First-principles data

Crystal	Space group	Theory	Excess enthalpy over a mechanical mixture of P-1 BiTe2Cl4 and P-1 BiSe2Cl4 [meV/atom]
triclinic BiTeSeCl4	P-1, no. 2	HSE06+D3	-22.49